Calculated properties

| Formula | Symmetry | Method | Result |
|---|---|---|---|
| Cd₂Cu₂MgSr | P3̄m1 | PET-OMAD-S (machine-learned potential) | modulus of rigidity (Hill average) 17.81 GPa; VRH Young's modulus 47.06 GPa; second-order elastic constant C11 95.94 GPa; second-order elastic constant C12 54.16 GPa; second-order elastic constant C13 32.97 GPa; second-order elastic constant C33 35.97 GPa |
| MgZr₂ScN | P4/mmm | DFT-LDA | cell volume per atom 17.4 Å³ per atom |